First-principles data

| Formula | Symmetry | System | Method | Remark | Result |
|---|---|---|---|---|---|
| α-cristobalite SiO$_2$(101) surface with 4.9 F atoms per nm² | - | surface O atom (bonded to Si, and to O of the adsorbate; 2.5 Å below the adsorbate-free surface's top heavy atom) beside adsorbed atomic O, adsorbate coverage of 0.61 per nm² | r2SCAN on r2SCAN+rVV10 geometries | a bond of the surface opens | ground-state q$_{Bader}$(O) -0.83 e |
| hydrogen-passivated Si(100)-2×1 surface with a single H on every dimer atom | - | O atom (in C5H3F6O2; bonded to H and C; donating an H bond to O) of reacted hexafluoroacetylacetone (enol) (turned into C5H3F6O2 (with H from the slab, on Si)), adsorbate coverage of 0.85 per nm² | r2SCAN on r2SCAN+rVV10 geometries | other products may be lower | ground-state q$_{Bader}$(O) -1.17 e; Bader charge of O with the core hole (hole charge included) -0.75 e; Bader electron gain ΔN of the adsorbate in response to core ionization (overestimates the transferred charge) 0.10 |
| wurtzite ZnO | P63mc | Sn on Zn's site next to a vacancy of O, charge +2 | r²SCAN | - | average net Bader charge of 3 oxygen atoms at a distance of 2.5 Å from the defect centre -1.28 e; average net Bader charge of 2 zinc atoms at a distance of 2.6 Å from the defect centre 1.17 e; Bader partial charge q on one zinc atom lying 2.7 Å from the defect center 1.19 e; Bader partial charge q on one oxygen atom lying 3.0 Å from the defect center -1.27 e; Bader partial charge q on one zinc atom lying 3.2 Å from the defect center 1.27 e; average net Bader charge of 3 oxygen atoms at a distance of 3.3 Å from the defect centre -1.26 e |
| hydroxyl-covered monoclinic HfO$_2$(-111) with OH densities of 2.3 nm⁻² (terminal) and 2.3 nm⁻² (bridging) | - | surface O atom (bonded to H and Hf, and to Si of the adsorbate; 0.2 Å above the adsorbate-free surface's top heavy atom) beside intact adsorbed Si(nPr)Cl3, adsorbate coverage of 0.76 per nm² | r2SCAN on r2SCAN+rVV10 geometries | at best metastable, as a reacted form is lower | ground-state q$_{Bader}$(O) -1.45 e; Bader charge of O with the core hole (hole charge included) -0.92 e |
| α-Al$_2$O$_3$ | - | Al-site C complexed with H at an interstitial site, charge state +2 | r²SCAN | - | Bader partial charge q on one oxygen atom lying 5.0 Å from the defect center -1.57 e; Bader partial charge q on one oxygen atom lying 6.0 Å from the defect center -1.69 e; average net Bader charge of 2 oxygen atoms at a distance of 6.1 Å from the defect centre -1.69 e |
| clean Ir(111) | - | O atom (bonded to C and Si, and to Ir of the surface; one of 2 alike) of intact adsorbed Si(OEt)4, adsorbate coverage of 0.98 per nm² | r2SCAN on r2SCAN+rVV10 geometries | - | ground-state q$_{Bader}$(O) -1.34 e; Bader charge of O with the core hole (hole charge included) -0.81 e; Bader electron gain ΔN of the adsorbate in response to core ionization (overestimates the transferred charge) 0.37 |
| amorphous InGaZnO4 with 6.9 OH per nm² | - | surface O atom (bonded to H and Ga, and to Si of the adsorbate; 0.5 Å below the adsorbate-free surface's top heavy atom) beside intact adsorbed SiCl4, coverage 0.86 per nm² | r2SCAN on r2SCAN+rVV10 geometries | one small patch, and a learned potential made the glass; the surface is metastable, as it has a lower form; at best metastable, as a reacted form is lower | ground-state q$_{Bader}$(O) -1.41 e; Bader charge of O with the core hole (hole charge included) -0.88 e |
| gaseous tetrahydrofuran (THF) | - | O atom (bonded to 2 C), molecule in vacuo | r2SCAN on r2SCAN+rVV10 geometries | - | ground-state q$_{Bader}$(O) -1.10 e; Bader charge of O with the core hole (hole charge included) -0.62 e |